Calculated properties

[GGA-PBEsol] LiBr, freestanding sheet, biaxial in-plane strain ε = +3.2%: electron affinity (EA) = 2.05 eV
[HSE] Ge4SSe2Te (Pm), +1.5% strain applied along the [001] axis: theoretical direct gap Eg,dir = 1.107 eV